Formula, Case, Method, Remark, Result
"Si(001)-(2×1):Br surface, apart from the reacting sites", "reaction GeH4(g) → GeH3* + H* (dissociative adsorption) at the two atoms of one dimer (bare Si and bare Si), A = 2.36 nm² per surface cell", transition-state theory on rev-vdW-DF2//r2SCAN+rVV10, r2SCAN+rVV10 missed its lab check on barriers, "log10 of the number of barrier crossings per second per free site from the gas at 1 Torr, 400 °C 4.4; log10 of the number of barrier crossings per second per free site from the gas at 1 Torr, 600 °C 4.1; log10 of the number of barrier crossings per second per free site from the gas at 1 Torr, 800 °C 3.9; log10 of the number of barrier crossings per second per free site from the gas at 1 Torr, 1000 °C 3.8; common logarithm of the rate constant in s⁻¹ for the adsorbed reactant to cross the barrier at 400 °C 10.6; common logarithm of the rate constant in s⁻¹ for the adsorbed reactant to cross the barrier at 600 °C 11.0"
the gas-phase dissociative electron attachment e⁻ + RuCpEt(CO) → RuEt(CO) + Cp⁻, -, PBE0-D3(BJ)//ωB97X-D3(BJ), not checked against measurements, thermochemical threshold E_th(0 K) 2.28 eV